Computed values

hexagonal WSi2 in P6222, -3.6% biaxial strain in the (0001) plane; DFT-LDA; computed smallest direct gap 0.634 eV
HfZrSn$_3$S$_5$Se$_5$ in #156; HSE06 hybrid DFT; computed smallest direct gap 1.519 eV
Si; RPBE; computed smallest direct gap 2.555 eV [experiment: smallest direct gap 3.35 eV (crystalline silicon, E0' transition)]
YScGaN$_3$ in #156, (0001) biaxial strain, ε = -1.2%; HSE06 hybrid DFT; computed smallest direct gap 2.834 eV
cinnabar-type HgSe in P3221, +2.25% biaxial strain in the (0001) plane; PBE+D3(BJ) (remark: doubtful); computed smallest direct gap 0.807 eV [experiment: unstrained HgSe (F-43m): band gap 0.0 eV (zero-gap material)]
GeSc$_2$SeTe$_3$ in #44; HSE06 hybrid DFT; computed smallest direct gap 1.033 eV
InAlSe$_3$ in #194, under 6 GPa pressure; GW (G₀W₀@PBE) (remark: doubtful: the step to a band edge, which was taken from another method's bands, may not hold here); computed smallest direct gap 0.830 eV
MgCdZn$_2$O$_4$ in #38; HSE06@PBE; computed smallest direct gap 2.286 eV
Cd$_2$MgS$_3$ in #156, (0001) biaxial strain, ε = +3.6%; DFT (PBEsol); computed smallest direct gap 1.275 eV
Si$_2$GeO$_6$ in #21, +0.8% axial strain in the [100] direction; PBE+D3; computed smallest direct gap 4.375 eV
KBiTi$_2$O$_6$ in #225; DFT (PBE); computed smallest direct gap 1.648 eV [experiment: K0.5Bi0.5TiO3 (alloy, P4mm): optical gap 3.01 eV (ceramic, direct, (αhν)^2 plot, UV-visible Tauc plot)]
Ga$_4$AlSbAs$_4$ in #119; PBE0; computed smallest direct gap 1.834 eV
GaAlN$_2$ in #156, +2% axial strain in the [0001] direction; HSE06@PBE; computed smallest direct gap 3.889 eV
In$_3$BP$_4$ in #215; HSE06@PBE; computed smallest direct gap 1.677 eV
Ca$_2$SbPO$_6$ in #225; DFT (PBEsol); computed smallest direct gap 3.106 eV
tetragonal PbTiO$_3$ in #99; vdW-DF (remark: doubtful: it relaxed to a cell whose proportions differ from the given one's by over 8%); computed smallest direct gap 2.945 eV